Computed values

monoclinic Ag3 As1 Se3 [C2/c]; r2SCAN; electron effective mass: 0.88 m_e
orthorhombic Rb2 Sn1 Zn1 [Cmcm]; r2SCAN; electron effective mass: 0.83 m_e